First-principles data

r2SCAN+rVV10 gives the (001) surface of Re2PS4I2 (P-1) a surface energy per unit area of 0.2 J m-2.

r2SCAN+rVV10 predicts that the (20-1) facet of K2TlP7 (No. 9) (remark: may be polar) has a surface energy per unit area of 0.4 J m-2.

r2SCAN+rVV10 predicts that the (011) facet of NdHf3S6 (No. 63) has a surface energy per unit area of 0.8 J m-2.

r2SCAN meta-GGA predicts that the (331) facet of MnNiSn (No. 216) has a surface energy per unit area of 1.3 J m-2.

r2SCAN+rVV10 predicts that the (101) surface of Hg3SeS2 (P42/mnm) has a surface energy per unit area of 0.2 J m-2.

r2SCAN meta-GGA predicts that the (10-10) facet of Hf3Se4 (No. 176) has a surface energy per unit area of 0.7 J m-2.

r2SCAN+rVV10 predicts that the (100) facet of TlInGaI3 (No. 11) has a surface energy per unit area of 0.2 J m-2.

r2SCAN meta-GGA gives the (001) facet of Ca4MgS5 (No. 139) a surface energy per unit area of 0.5 J m-2.

r2SCAN+rVV10 gives the (112) facet of zinc tin diarsenide (ZnSnAs2) (No. 112) (remark: may be polar) a surface energy per unit area of 0.9 J m-2.

r2SCAN meta-GGA predicts that the (310) facet of Sr3NdO4 (No. 221) has a surface energy per unit area of 0.8 J m-2.

r2SCAN meta-GGA gives the (211) facet of CaMnSb3 (No. 57) (remark: perhaps lowered by a distortion) a surface energy per unit area of 0.5 J m-2.

DFT-LDA gives the (111) surface of LiMg2SbP (Cmcm) a surface energy per unit area of 0.6 J m-2.

r2SCAN meta-GGA predicts that the (001) facet of FeNi (No. 141) has a surface energy per unit area of 2.4 J m-2.

r2SCAN meta-GGA gives the (0001) facet of Au2Al7N7 (No. 156) a surface energy per unit area of 1.2 J m-2.

r2SCAN meta-GGA gives the (110) facet of ErGa3 (No. 221) a surface energy per unit area of 1.0 J m-2.

r2SCAN+rVV10 predicts that the (110) facet of GaAlS3 (No. 8) has a surface energy per unit area of 0.7 J m-2.

r2SCAN+rVV10 predicts that the (11-1) facet of (B3P4H16)(BF4) (No. 8) has a surface energy per unit area of 0.2 J m-2.

GGA-PBEsol predicts that the (110) surface of Sc2Ti2WIn (P4/mmm) has a surface energy per unit area of 1.6 J m-2.

r2SCAN meta-GGA predicts that the (10-17) facet of CdSn2GeSe4 (No. 160) has a surface energy per unit area of 0.3 J m-2.

r2SCAN meta-GGA gives the (11-20) facet of CuZnS2 (No. 160) a surface energy per unit area of 0.5 J m-2.

r2SCAN meta-GGA gives the (103) facet of CaPt2Be2 (No. 139) (remark: perhaps lowered by a distortion) a surface energy per unit area of 1.2 J m-2.

r2SCAN meta-GGA gives the (01-18) facet of Mo2Tc2C (No. 166) a surface energy per unit area of 2.0 J m-2.

r2SCAN meta-GGA gives the (0001) facet of BaMgPd2O6 (No. 162) (remark: may be polar) a surface energy per unit area of 1.6 J m-2.

r2SCAN+rVV10 predicts that the (112) facet of selenious anhydride (SeO2) (No. 92) (remark: perhaps lowered by a distortion) has a surface energy per unit area of 0.3 J m-2.

r2SCAN+rVV10 predicts that the (01-12) surface of SiBCP (R3m) (remark: may be polar) has a surface energy per unit area of 2.4 J m-2.

r2SCAN meta-GGA predicts that the (0001) facet of BiScTeO6 (No. 163) (remark: may be polar) has a surface energy per unit area of 1.9 J m-2.

r2SCAN meta-GGA gives the (110) facet of CaMg2(CO3)3 (No. 9) a surface energy per unit area of 0.8 J m-2.

r2SCAN+rVV10 gives the (133) surface of BaAg2P4 (Fddd) a surface energy per unit area of 0.7 J m-2.

r2SCAN meta-GGA gives the (021) facet of MnFeGe2 (No. 4) a surface energy per unit area of 1.0 J m-2.

r2SCAN+rVV10 predicts that the (210) facet of Sn5O6 (No. 14) has a surface energy per unit area of 0.6 J m-2.

r2SCAN meta-GGA predicts that the (010) facet of Ca2LaTaO6 (No. 4) has a surface energy per unit area of 1.2 J m-2.

r2SCAN meta-GGA gives the (101) facet of La3Ag (No. 123) a surface energy per unit area of 0.8 J m-2.